Computed values

Within mBEEF, a HfNbTi$_{3}$C$_{5}$(110) slab (space group I4mm) (film thickness 8.8 Å) is found to have a calculated band gap of 0.0 eV.

The (100) surface of Ti2Ag3 (space group P4/nmm) (5.0 Å film) was studied in SevenNet-0 (machine-learned potential), where its surface energy equals 1.3 J/m².